rVV10 run on magnesium bismuth telluride (Mg2Bi2Te5) [#164] finished: E_f = -0.38 eV atom⁻¹
r2SCAN run on GaAlO3 [Pm-3m] finished: E_f = -1.75 eV atom⁻¹